We ran HSE06 ΔSCF on r2SCAN+rVV10 geometries on a Br atom (no bond to the surface; accepting 3 H bonds from O) of reacted HBr (split into Br (with no bond to the surface) and H (on O)) on (3OH + H$_2$O)/AlN(0001) with one adsorbate on each top-layer Al (coverage 1.00 per nm²) (remark: not checked against measurements; the slab has an unscreened polarization field; the surface is metastable, as it has a lower form; other products may be lower) and found that its Br 3d5/2 core-electron binding energy shift (ΔCEBE) relative to Br bound to H in an isolated HBr molecule is -4.68 eV.

We ran RPBE ΔSCF on r2SCAN+rVV10 geometries on a Br atom (bonded to Si, and to Ir of the surface; one of 3 alike) of intact adsorbed SiBr4 on clean Ir(111) (coverage 0.98 per nm²) (remark: not checked against measurements; at best metastable, as a reacted form is lower) and found that its Br 3d5/2 binding energy shift relative to Br bonded to Si in gas-phase SiBr$_4$ (work function of the adsorbate-free surface added) is -2.29 eV.